Simulation summary

r²SCAN predicts that Ga2 Pt2 Zn1(1 0 0) (space group P4/mbm, tetragonal) (10.4 Å thin film) has a density of states within about 0.2 eV of the Fermi level of 0.411 states/eV per atom.

HSE predicts that Mg1 Rh1 Ru1 Si1(1 1 0) (space group F-43m, cubic) (8.4 Å thin film) (remark: doubtful) has a density of states within about 0.2 eV of the Fermi level of 0.353 states/eV per atom.

GGA-PBEsol gives a film with its surfaces parallel to the (0001) planes of In1 Zr3 (approximately 10 Å thick, with Al on the outermost In sites) a density of states within about 0.2 eV of the Fermi level of 1.513 states/eV per atom.

GGA-PBEsol predicts that the (110) surface of Sc6S5 (space group C2/m) (10.3 Å film) has a density of states within about 0.2 eV of the Fermi level of 0.721 states/eV per atom.